Cs2SnBr2Cl2I2 (Fmmm) / HSE06 / mean Cl NN distance 2.467 Å